DFT results

r²SCAN+rVV10 + harmonic transition-state theory on rescaled r²SCAN geometries and vibrations gives $\mathrm{Cl_{i}}$ diffusion in AlTi$_{2}$N [P6$_{3}$/mmc] (direction of highest diffusivity, in the (001) plane, exposed to Cl$_{2}$ at 1 bar, treated as a dilute solid solution with no compound precipitation) (remark: not checked against measurements; one saddle of the network is mostly a move of host atoms, with an assumed prefactor) a log10 permeability in atoms/(m·s) at 100 °C of -27.1, a log10 permeability in atoms/(m·s) at 400 °C of -7.3 and a log10 permeability in atoms/(m·s) at 800 °C of 2.0.
DFT-r2SCAN gives an In atom (bonded to 6 O; 3.39 Å from the defect) at interstitial H (charge -1; as H on metal; nearest metals Zn at 1.7 Å, In at 1.9 Å, In at 2.3 Å, In at 3.1 Å and In at 3.4 Å) in amorphous indium zinc oxide with an atomic In:Zn ratio of 5:1 (remark: not checked against measurements; a learned potential made the glass; usually not the lowest form at this charge; without the cell's charged background, about 0.2 eV higher per unit of positive charge; with the core hole its sign may differ) an initial-state ΔBE(In 1s) vs. the In mean in the defect-free film of -0.20 eV and an initial-state indium 1s core-electron binding energy minus that of the same atom without the defect of 0.00 eV.
rev-vdW-DF2//r²SCAN+rVV10 predicts that the reaction SiH2(NHtBu)2 → SiH2(NHtBu)* + NHtBu* (dissociative adsorption) on clean Si(100) p(2×2) with buckled dimers (computational cell spanning 1.18 nm^2) (remark: not checked against measurements) has a reactant E$_{ad}$ (negative for exothermic adsorption) of -1.89 eV, a final-state energy referenced to the separated reactants of -2.41 eV and a reaction energy from infinitely separated reactants to the product, best site found of -2.89 eV.
optB88-vdW on rev-vdW-DF2 geometries predicts that an ordered monolayer of the phosphonic acid C8H19O3P (R-PO(OH)2 → RPO3H* + ½ H2, R = octyl) on pristine Al(111) (1-molecule cell, 3.63 molecules/nm²) (remark: not checked against measurements; noisy by about 0.05 eV) has a Φ$_{bare}$ of 4.23 eV.
r²SCAN on HSE06 geometries predicts that the $\mathrm{F_{i}}$–$\mathrm{Ge_{Zr}}$ complex in monoclinic ZrO$_{2}$ (charge 0, spin 1/2, about C1 symmetry, nucleus: Ge with 4 O at 1.80 to 1.83 Å, part of the defect, 3.57 Å from the atom with the most spin) (remark: a lower, rearranged state exists) has a C$_{Q}$(⁷³Ge) of -31.6 MHz and a spin-up minus spin-down electron count in the atom's Voronoi cell of 0.000 electrons.
harmonic transition-state theory on rev-vdW-DF2 gives the reaction Ni(acac)2* → Ni(acac)* + acac* on Ni/Si-terminated NiSi(111) precovered with 3.9 CH3 per nm² (1.54 nm² cell, acac: acetylacetonate) (remark: this method missed its lab check on clean surfaces' barriers; the path may rise further; a lower path may have been missed; only an estimate, as no saddle converged; may be too fast, as any rise to the separated fragments isn't counted; DFT didn't follow the whole path) a log10 k$_{fwd}$ (s⁻¹) at 200 °C of 9.8, a log10 k$_{fwd}$ (s⁻¹) at 300 °C of 10.4 and a log10 k$_{fwd}$ (s⁻¹) at 400 °C of 10.9.
DFT-r2SCAN gives the $\mathrm{Si_{Y}}$–$\mathrm{N_{O}}$ complex in cubic Y$_{2}$O$_{3}$ [Ia-3] (charge +4, C1 symmetry, local vibrational mode: the 6th highest of 6, shared by the defect's N and Si) (remark: its lab check passed, but had no case like this) a harmonic wavenumber of 667 cm⁻¹, a harmonic frequency with the defect's ²⁸Si replaced by ³⁰Si of 663 cm⁻¹, a harmonic vibrational frequency with the defect's ¹⁴N replaced by ¹⁵N of 658 cm⁻¹ and a harmonic vibrational frequency with ¹⁸O substituted for ¹⁶O at an O site 1.48 Å from the defect N atom of 660 cm⁻¹.
DFT-HSE06 gives the $\mathrm{V_{Si}}$–$\mathrm{V_{O}}$ complex in alpha-quartz SiO$_{2}$ [P3$_{2}$21] (minimum-energy configuration at every charge state) (remark: depends on the cell's size; not checked against measurements) an ε(-/2-) − E$_{v}$ of 4.41 eV, a d(E$_{T}$ − E$_{V}$)/dp, -1/-2 level of -477 meV/GPa and a pressure coefficient of E$_{C}$ − ε(-1/-2) of 582 meV/GPa.
rev-vdW-DF2//r²SCAN+rVV10 predicts that the removal of one surface atom as IrCl3(g) on Cl-adsorbed Ir(100) (θ = 13.6 Cl/nm², initially adsorbate-free surface) (in-plane supercell area: 1.18 nm2) (remark: not checked against measurements; a rebuilt layer, which a real surface needn't reach; an upper bound) has a removal energy of the most easily removed site found, with surface species providing any ligands of 4.13 eV.
LAK on r²SCAN geometries predicts that an H atom (neighbours Ga at 1.52 Å (which has 3 O); nearest O at 2.32 and 2.63 Å) at an O vacancy holding one H (charge -1; as H on metal; the missing O was bonded to 1 In, 1 Ga and 1 Zn; nearest metals Zn at 1.7 Å, In at 1.9 Å, Ga at 2.3 Å, Ga at 2.6 Å and Ga at 3.1 Å) in amorphous InGaZnO4 (remark: such values missed their lab check, which had only other elements; a learned potential made the glass; it may ionize in a larger cell; metals trap two of the electrons, and in HSE06 such forms are almost never as stable as charge +1) has a ²H quadrupole coupling constant C_Q of 0.086 MHz and an asymmetry parameter of the nuclear quadrupole interaction of 0.05.
optB88-vdW//rev-vdW-DF2 predicts that the surface step SiH$_{3}$N(CH$_{3}$)$_{2}$* → SiH$_{2}$N(CH$_{3}$)$_{2}$* + H* on the Ni termination of δ-Ni$_{2}$Si(100) (cell axes b < a < c) covered beforehand with 2.9 PF$_{3}$ per nm² (periodic surface cell of 1.05 square nanometres) (remark: the same calculation in rev-vdW-DF2 missed its lab check on clean surfaces' barriers; the layer rearranges into a higher form than its reference, and a lower one may exist) has an apparent activation barrier, referenced to the gas-phase reactant of -1.87 eV and an E$_{TS}$(covered) − E$_{TS}$(clean), both relative to the gas phase of 0.11 eV.
rev-vdW-DF2 predicts that SiHI$_{3}$* dissociation to SiI$_{3}$* and H* on Mo/Si-terminated t-MoSi$_{2}$(110) (remark: it probably has a faster way to split) has a d(Si–H) at the transition state for the bond being cleaved of 2.90 Å, an absolute value of the transition-state imaginary frequency, frozen slab of 589 cm⁻¹, a net Bader charge on the adsorbate in the activated complex of -1.04 e and a zero-point energy correction to the forward activation energy of -0.06 eV.